## AgCd8In15Br32 (space group Cm, monoclinic)
HSEsol results
cell volume per atom: 31.9 Å³/atom

## Ag8Al7MoO16 (space group P-3m1, trigonal)
DFT (r2SCAN) results
cell volume per atom: 11.4 Å³/atom

## Nd2CuO4-type La2PdO4, (101) surface plane
DFT (r2SCAN) results
electron work function: 4.17 eV

## NbNi4 (space group Imma, orthorhombic)
DFT (r2SCAN) results
calculated VBM–CBM gap: 0.00 eV

## Y2AsS (space group R-3m, rhombohedral)
r2SCAN+rVV10 results
elongation of the Wulff polyhedron: 1
equilibrium crystal shape (ECS) flatness: 1.008
area fraction of the dominant facet family in the Wulff shape: 99 %
average surface energy γ_avg of the Wulff particle: 0.90 J m⁻²
energy of formation for a particle 5 nanometres in size: -1.914 eV/atom
equilibrium morphology sphericity: 0.81

## CsSnTeSe2 (space group P-1, triclinic)
r2SCAN+rVV10 results
E_f: -0.76 eV/atom

## Rb3OI (space group P6_3/mmc, hexagonal)
r2SCAN+rVV10 results
E_f: -1.39 eV/atom

## Ba3Bi2Te2S4 (space group R-3m, rhombohedral)
vdW-DF-cx results
density: 5.82 g cm⁻³
decomposition energy (negative if stable): 25 meV/atom

## Al4C2SeS (space group I-4, tetragonal), (102) surface plane
DFT (r2SCAN) results
surface formation energy: 1.55 J m⁻²

## In2SnO5 (space group Pnma), interstitial Ag
the study of a defect (r2SCAN, against HSE06's band edges) results
defect formation energy at mid-gap under the most favorable growth conditions: 1.79 eV
formation energy of the interstitial with the Fermi level at midgap, referenced to the pure element: 1.79 eV

## Sr3(AsO4)2 (space group R-3m)
hybrid DFT (HSE06) results
magnetization M: 0.00 μB/atom

## LaScCu2Si2 (space group P-3m1), (01-13) surface
DFT (r2SCAN) results
surface formation energy: 1.44 J m⁻²

## Cd2TeS (space group R3m, rhombohedral)
r2SCAN+rVV10 results
calculated minimum direct band gap: 0.42 eV

## alpha-gallium(III) nitride
the study of doping limits (r2SCAN, against HSE06's band edges) results
CBM energy minus n-type Fermi-level pinning energy: -1.20 eV
p-type doping limit above the VBM: 0.14 eV
lesser of the p-type doping limit above EV and the n-type doping limit below EC: -1.20 eV

## Mn5Co6Al (space group Cmmm), (010) surface
DFT (r2SCAN) results
r²SCAN adsorption energy of O: -1.10 eV
r²SCAN adsorption energy of N: -1.34 eV
r2SCAN adsorption energy of N relative to that of O: -0.24 eV

## La3Ag4Sn4 (space group Immm, orthorhombic)
r2SCAN, harmonic results
r2SCAN wavenumber of the lowest Γ-point optical phonon (negative when imaginary): 20 1/cm
maximum Γ-point phonon frequency ω_max (r²SCAN, no non-analytic term correction): 171 1/cm
lowest cell-doubling phonon frequency (r2SCAN, negative if imaginary): 27 1/cm
largest imaginary phonon frequency (r2SCAN, given as negative, 0 if none): 0 1/cm
highest lattice vibrational frequency from the r2SCAN meta-GGA: 173 1/cm
first moment of the normalized r2SCAN phonon density of states: 101 1/cm